wurtzite-derived orthorhombic N$_2$SnZn [#33] by SevenNet-0+D3(BJ) (machine-learned potential) => total-energy difference E − E_R3m -87.27 meV/atom
BSe [Fmm2] by DFT-HSE06 (remark: doubtful: it includes the strain energy of another functional's geometry) => total-energy difference E − E_R3m -0.25 meV/atom
4H-CSi, P63mc configuration 1 prior to optimization by non-SCC DFTB (tight binding) => total-energy difference E − E_R3m 2.32 meV/atom
rhombohedral I$_2$Zr [#148] by OFR2 (remark: doubtful: it includes the strain energy of another functional's geometry) => total-energy difference E − E_R3m 76.99 meV/atom
GaSCl [P21/m] by PBEsol+D3 (remark: doubtful: it includes the strain energy of another functional's geometry) => total-energy difference E − E_R3m 32.17 meV/atom
wurtzite CGe [#186] by MS2 (remark: doubtful: it includes the strain energy of another functional's geometry) => total-energy difference E − E_R3m 2.57 meV/atom
zinc-blende InN by revTPSS (remark: doubtful: it includes the strain energy of another functional's geometry) => total-energy difference E − E_R3m 4.71 meV/atom
rhombohedral Al$_4$Cu$_2$Fe [#166] by optB88-vdW (remark: doubtful: it includes the strain energy of another functional's geometry) => total-energy difference E − E_R3m -29.83 meV/atom
SrBi2S4 [Cmcm] by rev-vdW-DF2 => total-energy difference E − E_R3m -200.2 meV/atom
2H-NbS$_2$ [#194] by DFT (LDA) (remark: doubtful: it includes the strain energy of another functional's geometry) => total-energy difference E − E_R3m 1.95 meV/atom
wurtzite CSn [#186] by PET-MAD-S 1.6 (machine-learned potential) => total-energy difference E − E_R3m -0.26 meV/atom